DFT results

With r2SCAN ΔSCF, we obtain for an In atom (neighbours O at 2.10, 2.11, 2.13, 2.16 and 2.35 Å; nearest metal Ga at 3.27 Å; 2.56 Å from the defect) at an O vacancy (charge +2; the missing O was bonded to 3 In and 1 Ga; nearest metals In at 2.2 Å, Ga at 2.4 Å, In at 2.4 Å, In at 2.6 Å and Ga at 3.4 Å) in amorphous form of InGaZnO4 (remark: not checked against measurements; a learned potential made the glass; without the cell's charged background, about 0.2 eV higher per unit of positive charge) an indium 3d core-level binding energy minus its mean value in the film without defects of 0.74 eV.